Simulation summary

formula & case & theory & remark & result \\
\hline
a-In-Ga-Zn-O (In:Ga:Zn = 1:1:2) containing an H_i defect & mean of the samples & HSE06 + transition-state theory with r²SCAN prefactors & a learned potential made the glass; the activation energy is too high, to judge by measurements & log10 of the effective defect diffusivity in cm²/s at 100 °C, Fermi level at the conduction band minimum, including trapping at charge -1 -17.9; log10 of the effective defect diffusivity in cm²/s at 200 °C, Fermi level at the conduction band minimum, including trapping at charge -1 -14.4; log10 of the effective defect diffusivity in cm²/s at 300 °C, Fermi level at the conduction band minimum, including trapping at charge -1 -12.2; log10 of the effective defect diffusivity in cm²/s at 400 °C, Fermi level at the conduction band minimum, including trapping at charge -1 -10.7 \\
a-In-Ga-Zn-O (In:Ga:Zn = 1:3:6) containing an H_i defect & number of atoms: 154, sample index: 4 & DD-PBE0 + transition-state theory with r²SCAN prefactors & a learned potential made the glass; the activation energy is too high, to judge by measurements & log10 of the defect diffusion coefficient in cm²/s for charge state +1 at 100 °C -15.4; log10 of the defect diffusion coefficient in cm²/s for charge state +1 at 200 °C -12.4; log10 of the defect diffusion coefficient in cm²/s for charge state +1 at 300 °C -10.5; log10 of the defect diffusion coefficient in cm²/s for charge state +1 at 400 °C -9.2 \\
H at an interstitial site in low-density amorphous InGaZnO₄, ρ = 5.24 g cm⁻³ & number of atoms: 168, sample index: 2 & HSE06 + transition-state theory with r²SCAN prefactors & a learned potential made the glass; the activation energy is too high, to judge by measurements & log10 of the effective defect diffusivity in cm²/s at 100 °C, Fermi level at the conduction band minimum, including trapping at charge -1 -16.0; log10 of the effective defect diffusivity in cm²/s at 200 °C, Fermi level at the conduction band minimum, including trapping at charge -1 -13.2; log10 of the effective defect diffusivity in cm²/s at 300 °C, Fermi level at the conduction band minimum, including trapping at charge -1 -11.3; log10 of the effective defect diffusivity in cm²/s at 400 °C, Fermi level at the conduction band minimum, including trapping at charge -1 -10.0 \\
oxygen vacancy in 1:2:1 amorphous In-Ga-Zn oxide (In:Ga:Zn cation ratio) & mean of the samples & HSE06 + transition-state theory with r²SCAN prefactors & a learned potential made the glass; not checked against measurements & log10 of the effective defect diffusivity in cm²/s at 100 °C, Fermi level at the conduction band minimum, including trapping at charge 0 -23.2; log10 of the effective defect diffusivity in cm²/s at 200 °C, Fermi level at the conduction band minimum, including trapping at charge 0 -18.5; log10 of the effective defect diffusivity in cm²/s at 300 °C, Fermi level at the conduction band minimum, including trapping at charge 0 -15.6; log10 of the effective defect diffusivity in cm²/s at 400 °C, Fermi level at the conduction band minimum, including trapping at charge 0 -13.5 \\
oxygen vacancy (V_O) in a-In₂O₃ & number of atoms: 180, sample index: 2 & r²SCAN + transition-state theory & a learned potential made the glass; not checked against measurements; corrected for the glass's own relaxation & log10 of the defect diffusion coefficient in cm²/s for charge state +2 at 100 °C -17.4; log10 of the defect diffusion coefficient in cm²/s for charge state +2 at 200 °C -14.2; log10 of the defect diffusion coefficient in cm²/s for charge state +2 at 300 °C -12.0; log10 of the defect diffusion coefficient in cm²/s for charge state +2 at 400 °C -10.6 \\
oxygen vacancy in 1:3:2 amorphous In-Ga-Zn oxide (In:Ga:Zn cation ratio) & number of atoms: 168, sample index: 3 & DD-PBE0 + transition-state theory with r²SCAN prefactors & a learned potential made the glass; not checked against measurements; the highest saddle's energy is only estimated & log10 of the effective defect diffusivity in cm²/s at 100 °C, Fermi level at the conduction band minimum, including trapping at charge 0 -37.4; log10 of the effective defect diffusivity in cm²/s at 200 °C, Fermi level at the conduction band minimum, including trapping at charge 0 -29.5; log10 of the effective defect diffusivity in cm²/s at 300 °C, Fermi level at the conduction band minimum, including trapping at charge 0 -24.5; log10 of the effective defect diffusivity in cm²/s at 400 °C, Fermi level at the conduction band minimum, including trapping at charge 0 -20.9 \\
a-In-Ga-Zn-O (In:Ga:Zn = 2:2:1) containing an H_i defect & mean of the samples & DD-PBE0 + transition-state theory with r²SCAN prefactors & a learned potential made the glass; the activation energy is too high, to judge by measurements & log10 of the defect diffusion coefficient in cm²/s for charge state +1 at 100 °C -18.6; log10 of the defect diffusion coefficient in cm²/s for charge state +1 at 200 °C -15.0; log10 of the defect diffusion coefficient in cm²/s for charge state +1 at 300 °C -12.6; log10 of the defect diffusion coefficient in cm²/s for charge state +1 at 400 °C -10.9 \\
oxygen vacancy in 2:1:2 amorphous In-Ga-Zn oxide (In:Ga:Zn cation ratio) & number of atoms: 161, sample index: 6 & HSE06 + transition-state theory with r²SCAN prefactors & a learned potential made the glass; not checked against measurements; the highest saddle's energy is only estimated; corrected for the glass's own relaxation & log10 of the effective defect diffusivity in cm²/s at 300 °C, Fermi level at the conduction band minimum, including trapping at charge 0 -16.3; log10 of the effective defect diffusivity in cm²/s at 400 °C, Fermi level at the conduction band minimum, including trapping at charge 0 -14.2 \\
oxygen vacancy in amorphous In–Ga–O (In:Ga = 1:1) & number of atoms: 180, sample index: 1 & HSE06 (relaxed in HSE06) + transition-state theory with r²SCAN prefactors & a learned potential made the glass; not checked against measurements; the highest saddle's energy is only estimated & log10 of the defect diffusion coefficient in cm²/s for charge state +2 at 100 °C -20.5; log10 of the defect diffusion coefficient in cm²/s for charge state +2 at 200 °C -16.5; log10 of the defect diffusion coefficient in cm²/s for charge state +2 at 300 °C -14.0; log10 of the defect diffusion coefficient in cm²/s for charge state +2 at 400 °C -12.2 \\
H at an interstitial site in amorphous In-Ga oxide (In:Ga = 1:2 at. ratio) & number of atoms: 180, sample index: 6 & HSE06 (relaxed in HSE06) + transition-state theory with r²SCAN prefactors & a learned potential made the glass; the activation energy is too high, to judge by measurements & log10 of the defect diffusion coefficient in cm²/s for charge state +1 at 100 °C -17.3; log10 of the defect diffusion coefficient in cm²/s for charge state +1 at 200 °C -14.0; log10 of the defect diffusion coefficient in cm²/s for charge state +1 at 300 °C -11.9; log10 of the defect diffusion coefficient in cm²/s for charge state +1 at 400 °C -10.4 \\
oxygen vacancy in amorphous Ga–Zn–O (Ga:Zn = 1:2) & number of atoms: 156, sample index: 1 & HSE06 (relaxed in HSE06) + transition-state theory with r²SCAN prefactors & a learned potential made the glass; not checked against measurements & log10 of the defect diffusion coefficient in cm²/s for charge state +2 at 100 °C -21.0; log10 of the defect diffusion coefficient in cm²/s for charge state +2 at 200 °C -16.8; log10 of the defect diffusion coefficient in cm²/s for charge state +2 at 300 °C -14.1; log10 of the defect diffusion coefficient in cm²/s for charge state +2 at 400 °C -12.3 \\
H at an interstitial site in amorphous Ga-Zn oxide (Ga:Zn = 1:1 at. ratio) & number of atoms: 162, sample index: 2 & DD-PBE0 + transition-state theory with r²SCAN prefactors & a learned potential made the glass; the activation energy is too high, to judge by measurements & log10 of the defect diffusion coefficient in cm²/s for charge state +1 at 100 °C -16.7; log10 of the defect diffusion coefficient in cm²/s for charge state +1 at 200 °C -13.4; log10 of the defect diffusion coefficient in cm²/s for charge state +1 at 300 °C -11.2; log10 of the defect diffusion coefficient in cm²/s for charge state +1 at 400 °C -9.8 \\